First-principles data

Compound; Symmetry; Functional; Remark; Result
CaCdVO3Te; P4/nmm; r2SCAN; the magnetic order is undecided; "maximum local magnetic moment 1.66 Bohr magnetons; spontaneous magnetization 0.00 T; absolute spin polarisation at the Fermi level 0.00 %"
CaSn2As2; R-3m; r2SCAN; -; "ρ_calc 5.37 g cm⁻³; energy above the lowest-energy combination of other phases -43 meV per atom; energy of cohesion 3.48 eV/atom; electronic density of states at the Fermi level N(EF) 0.05 per eV per atom"
MoN₄TiZn₂; I4/mmm, No. 139; r2SCAN; the magnetic order is undecided; "maximum local magnetic moment 0.48 Bohr magnetons; spontaneous magnetization 0.10 T; absolute spin polarisation at the Fermi level 20 %; energy of the lowest non-ferromagnetic order relative to the ferromagnetic state 1 meV per magnetic atom"
FeLiMnO₃; Cm, No. 8; r2SCAN+U; -; V/N 12 A^3/atom